Calculated properties

DFT (r2SCAN) run on In5AlP5As (space group Pm), Ga substituting for In (site 1 of 5), 1 in 20 finished: a = 7.158 angstrom, cell length b = 4.133 angstrom, unit cell dimension c = 10.14 angstrom, average distance from the dopant site to its 4 nearest neighbors = 2.440 angstrom, relative change in volume per atom = -0.893 %
r²SCAN+SOC run on Mg3Zn2 (space group C2/m), Cd substituting for Zn, 1 in 12 finished: average DOS within approximately ±0.4 eV of the Fermi level = 0.280 states/eV per atom
hybrid DFT (HSE06) run on IrTe3Y4 (space group Cmmm, No. 65), Sc_{Y} (next to 2 Ir and 4 Te), 1 in 16 finished: ΔE_sub = 0.54 eV
DFT (r2SCAN) run on SrMnPdAs2 (space group I-4m2), (100) surface, 4.2 Å film finished: average DOS within approximately ±0.2 eV of the Fermi level = 0.391 states/eV per atom, degree of spin polarisation around EF = -21.19 %, highest spin moment of any atom = 3.972 μB
PET-MAD-S 1.6 (machine-learned potential) run on NaAgCd2In2S6 (space group Pm) finished: Voigt–Reuss–Hill shear modulus = 10.41 GPa, VRH Young's modulus = 29.17 GPa, ν (Hill average) = 0.401, speed of sound (longitudinal, polycrystalline) = 3.874 km s⁻¹, polycrystalline transverse sound velocity = 1.573 km s⁻¹, θD from the mean sound velocity = 179.9 K
DFT (r2SCAN) run on Ba2GaPt (space group R3m, No. 160), (11-20) slab, 9.0 Å film finished: average DOS within approximately ±0.2 eV of the Fermi level = 0.747 states/eV per atom
DFT (PBEsol) run on Fe4Ni3Pt (space group Pmma, No. 51), O_{i}⁰, 32-atom cell, from the pure elements finished: energy of formation = 0.48 eV
MACE-MPA-0 (machine-learned potential) run on MgNi4Pt4 (space group I4/mmm, No. 139) finished: Voigt–Reuss–Hill shear modulus = 80.77 GPa, VRH Young's modulus = 211.6 GPa, elastic tensor component C11 = 283.4 GPa, elastic tensor component C12 = 107.0 GPa, elastic tensor component C13 = 156.1 GPa, elastic tensor component C33 = 268.6 GPa
DFT-LDA run on Ca2HfO4 (space group Pbam, No. 55), (100) slab, 5.7 Å film finished: computed band gap = 1.97 eV
DFT (r2SCAN) run on MgO3Zn2 (space group Cc, No. 9) finished: heat of formation = -2.03 eV per atom
DFT (PBEsol) run on BaLaNO (space group R3m, No. 160), Sr_{La}, 1 in 7 finished: a = 3.774 angstrom, unit cell dimension c = 18.79 angstrom, average distance from the dopant site to its 6 nearest neighbors = 2.691 angstrom, relative change in volume per atom = -0.337 %
DFT (PBEsol) run on MoTa3 (space group Fm-3m, No. 225), V_{Ta}⁰ (next to 8 Ta), 32-atom cell finished: average DOS within approximately ±0.4 eV of the Fermi level = 1.071 states/eV per atom